[r²SCAN] Pt5Cu4 (I4/mmm, tetragonal), (100) surface, film thickness 12.1 Å: near-Fermi-level density of states (DOS, window half-width ≈ 0.2 eV) = 0.915 states/eV per atom